Within HSE, the Bi_{Si} defect in InLa2Si2 in P4/mbm (1 in 12) is found to have a substitution energy of 0.33 eV.
The Ni_{Fe} defect (site 4 of 4) in Fe8Mo3Nb in P3m1 (1 in 24) was studied in GGA-PBEsol (remark: doubtful), where its lattice constant a equals 4.640 Å, its lattice constant c equals 7.654 Å, its mean distance from the doped site to its 12 nearest neighbours equals 2.529 Å and its change in volume per atom equals -0.043 %.
Within MS0, AgNCO in P2_1/m (remark: doubtful: it includes the strain energy of another functional's geometry) is found to have a formation energy of -0.18 eV per atom. Experiment gives it a formation enthalpy of -22.8 kcal/mol (cyanate, 298 K).
Hg2Ca3As3P in Cm was studied in DFT-LDA (remark: doubtful: it includes the strain energy of another functional's geometry), where its energy of mixing from Ca3Hg2As4 and Ca3Hg2P4 in the C2/m structure equals 7.107 meV/atom.
Within DFT-LDA, the (100) surface of Na2PdSe2 in Cmc21 (7.4 Å film) is found to have a calculated band gap of 0.35 eV.
CoCuK2H6(11-20) surface in P-3m1 (11.1 Å film) was studied in DFT-LDA, where its calculated smallest direct gap equals 0.914 eV.
A sheet of Re2NiO8 in P-3m1 (2 layers) was studied in HISS, where its calculated band gap equals 5.81 eV.
The Cd_{Zn} defect (next to 2 Cu, 4 Ir and 6 Zn) in Zn5CuIr2 in I4/mmm (1 in 20) was studied in r²SCAN, where its density of states within about 0.4 eV of the Fermi level equals 0.329 states/eV per atom.